DFT results

DFT (r2SCAN) gives zinc-blende ZnS (F-43m) (-1% biaxial strain in the (110) plane) a total energy per atom referenced to zero strain of 1.911 meV per atom and a mean biaxial stress (tension positive) of -1.479 GPa.
WC gives TlScF₆ (R3̄) (+3.6% [0001] uniaxial strain) a total energy per atom referenced to zero strain of 2.662 meV per atom and a uniaxial stress (+ tensile, − compressive) of 1.178 GPa.
MACE-MPA-0 (machine-learned potential) predicts that D019 Fe₃Sn (P6₃/mmc) (+1.2% (0001) biaxial strain) has a total energy per atom referenced to zero strain of 2.075 meV per atom and a mean biaxial stress (tension positive) of 1.886 GPa.
DFT (r2SCAN) gives Ga5PAsSb3 (R3m) (+1% uniaxial strain along [11-20]) a total energy per atom referenced to zero strain of 0.626 meV per atom and a uniaxial stress (+ tensile, − compressive) of 0.829 GPa.
MACE-MPA-0 (machine-learned potential) predicts that FeRhCoSi (F4̄3m) (+1% [001] uniaxial strain) has a total energy per atom referenced to zero strain of 0.290 meV per atom and a uniaxial stress (+ tensile, − compressive) of 0.730 GPa.
DFT (r2SCAN) gives orthorhombic LaTaO₄ (ε_biax = +3% in the (100) plane, all other strains zero) a total energy per atom referenced to zero strain of 19.67 meV per atom and a mean biaxial stress (tension positive) of 7.117 GPa.
vdW-DF gives rhombohedral KNbO₃ (-0.5% (101̄0) biaxial strain) a total energy per atom referenced to zero strain of 0.084 meV per atom and a mean biaxial stress (tension positive) of -0.056 GPa.
PET-MAD-S 1.6 (machine-learned potential) gives B₄AlSb₃As₂ (Imm2) (+2.25% strain along [001], no Poisson relaxation) a total energy per atom referenced to zero strain of 4.648 meV per atom and a uniaxial stress (+ tensile, − compressive) of 3.665 GPa.
DFT (r2SCAN) predicts that NaGeCl₃ (R3c) (+1.5% (0001) biaxial strain) has a total energy per atom referenced to zero strain of 0.612 meV per atom and a mean biaxial stress (tension positive) of 0.215 GPa.
rVV10 predicts that MgZnPb2Br8 (C2/m) (-1.5% uniaxial strain along [010]) has a total energy per atom referenced to zero strain of 0.764 meV per atom and a uniaxial stress (+ tensile, − compressive) of -0.535 GPa.
MACE-MPA-0 (machine-learned potential) gives LaCo₂B₂ (I4/mmm) (-2% (001) biaxial strain) a total energy per atom referenced to zero strain of 8.991 meV per atom and a mean biaxial stress (tension positive) of -5.590 GPa.
r2SCAN+rVV10 gives GeSb2S4 (R-3m) (-3% biaxial strain in the (0001) plane) a total energy per atom referenced to zero strain of 16.33 meV per atom and a mean biaxial stress (tension positive) of -3.914 GPa.
PET-OMAD-S+D3(BJ) (machine-learned potential) predicts that SrSb2SnO6 (R3) (+3% uniaxial strain along [0001]) (remark: doubtful: it relaxed to a cell whose proportions differ from the given one's by over 8%) has a total energy per atom referenced to zero strain of 2.248 meV per atom and a uniaxial stress (+ tensile, − compressive) of 1.454 GPa.
vdW-DF3-opt1 gives Li2ClI (I-42d) (-1.5% biaxial strain in the (001) plane) a total energy per atom referenced to zero strain of 0.733 meV per atom and a mean biaxial stress (tension positive) of -0.287 GPa.
CHGNet 0.3.0 (machine-learned potential) predicts that gamma′-Ni₄N (ε_biax = +2.4% in the (001) plane, all other strains zero) has a total energy per atom referenced to zero strain of 15.82 meV per atom and a mean biaxial stress (tension positive) of 9.685 GPa.
DFT (r2SCAN) gives MgCdSi₂P₄ (I4̄) (-2.4% (001) biaxial strain) a total energy per atom referenced to zero strain of 7.856 meV per atom and a mean biaxial stress (tension positive) of -2.565 GPa.
PET-OMat-S (machine-learned potential) predicts that HfTiCu (I4mm) (+3% [100] uniaxial strain) has a total energy per atom referenced to zero strain of 5.449 meV per atom and a uniaxial stress (+ tensile, − compressive) of 3.365 GPa.
MS1 gives AuIn₂ (Fm3̄m) (+1.6% [111] uniaxial strain) (remark: doubtful) a total energy per atom referenced to zero strain of -0.376 meV per atom.
SevenNet-l3i5 (machine-learned potential) gives B2 CoGa (under +2.25% shear between [001] and [110]) a total energy per atom referenced to zero strain of 1.548 meV per atom and a τ of 1.848 GPa.
r2SCAN+D3(BJ)-ATM predicts that SrCO₃ (R3m) (+2% [11̄00] uniaxial strain) has a total energy per atom referenced to zero strain of 1.960 meV per atom and a uniaxial stress (+ tensile, − compressive) of 2.481 GPa.
rigid-ion Morse (force field) predicts that Ruddlesden-Popper Sr3Fe2O6 (I4/mmm) (+1.5% shear strain between [001] and [110]) (remark: not the ground state) has a total energy per atom referenced to zero strain of 0.419 meV per atom and a τ of 0.649 GPa.
DFT-PBEsol gives Al₂InGa₂As₅ (Cm) (-1.2% (010) biaxial strain) a total energy per atom referenced to zero strain of 3.026 meV per atom and a mean biaxial stress (tension positive) of -1.717 GPa.
r2SCAN+D3(BJ) predicts that rhombohedral Bi2Te3 (R-3m) (-1.2% uniaxial strain along [1-100]) has a total energy per atom referenced to zero strain of 0.803 meV per atom and a uniaxial stress (+ tensile, − compressive) of -0.610 GPa.
GFN1-xTB (tight binding) gives Sn₂GeSi (P3m1) (-0.75% (112̄0) biaxial strain) (remark: doubtful: this method may have relaxed the cell to another structure than the given one) a total energy per atom referenced to zero strain of -3.083 meV per atom and a mean biaxial stress (tension positive) of 0.847 GPa.